* ZnTe, doped with 10^16.9 cm⁻³ Cu, grown at 650 °C with anion share 0.93: HSE (33% exact exchange) defect energies in mass action (remark: an upper limit) log₁₀(compensating charge density/cm⁻³) 12